According to ωB97M-V//ωB97X-D3(BJ), the gas-phase ion-pair formation e⁻ + GeHMeCl2 → GeHMeCl⁺ + Cl⁻ + e⁻ (remark: not checked against measurements) has a thermodynamic threshold (T = 0 K) of 7.97 eV.
At the B2GP-PLYP-D3(BJ)//ωB97X-D3(BJ) level, the gas-phase dissociative electron attachment e⁻ + YH(NHMe)2 → Y(NHMe)2⁻ + H (remark: not checked against measurements) shows a thermodynamic threshold (T = 0 K) of 2.20 eV.
According to PBE0-D3(BJ)//ωB97X-D3(BJ), the gas-phase dissociative electron attachment e⁻ + SiF(OH)3 → Si(OH)3 + F⁻ (remark: not checked against measurements) has a thermodynamic threshold (T = 0 K) of 3.55 eV.
At the r²SCAN-D4//ωB97X-D3(BJ) level, the reaction SiHBr2(g) + e⁻ → SiHBr⁺(g) + Br⁻(g) + e⁻ (remark: not checked against measurements) shows a thermodynamic threshold (T = 0 K) of 8.43 eV.
At the r²SCAN-D4//ωB97X-D3(BJ) level, the gas-phase dissociative electron attachment e⁻ + Pt(MeCp)Me3 → Pt(MeCp)Me2⁻ + CH3 (remark: not checked against measurements) shows a thermodynamic threshold (T = 0 K) of 0.55 eV.
According to ωB97M-V//ωB97X-D3(BJ), the gas-phase dissociative ionization e⁻ + Zn(MeCp)2 → Zn(MeCp) + MeCp⁺ + 2 e⁻ (remark: not checked against measurements; a ground state's spin is unsure) has a thermodynamic threshold (T = 0 K) of 10.50 eV.
According to B2GP-PLYP-D3(BJ)//ωB97X-D3(BJ), electron-impact ion-pair formation of Ti⁺ and Br⁻ from gas-phase TiBr (remark: not checked against measurements) has a thermodynamic threshold (T = 0 K) of 7.24 eV.
At the B2GP-PLYP-D3(BJ)//ωB97X-D3(BJ) level, the process TiOBr2(g) + e⁻ → TiBr2(g) + O⁺(g) + 2e⁻ (remark: not checked against measurements) shows a thermodynamic threshold (T = 0 K) of 20.49 eV.
According to ωB97M-V//ωB97X-D3(BJ), the gas-phase dissociative ionization e⁻ + SiF3(hfac) → SiF3⁺ + hfac + 2 e⁻ (hfac: hexafluoroacetylacetonato) (remark: not checked against measurements) has a thermodynamic threshold (T = 0 K) of 13.72 eV.
At the ωB97M-V//ωB97X-D3(BJ) level, the gas-phase dissociative electron attachment e⁻ + Ru(CO)(PF3) → Ru(CO) + PF3⁻ (remark: not checked against measurements; unsure, as CCSD(T) disagrees; a ground state's spin is unsure) shows a thermodynamic threshold (T = 0 K) of 1.87 eV.
At the B2GP-PLYP-D3(BJ)//ωB97X-D3(BJ) level, the gas-phase dissociative electron attachment e⁻ + BOBr → BO⁻ + Br (remark: not checked against measurements) shows a thermodynamic threshold (T = 0 K) of 1.90 eV.
At the PBE0-D3(BJ)//ωB97X-D3(BJ) level, the gas-phase dissociative electron attachment e⁻ + InEt(hmds) → In(hmds) + C2H5⁻ (hmds: bis(trimethylsilyl)amido) (remark: not checked against measurements) shows a thermodynamic threshold (T = 0 K) of 0.92 eV.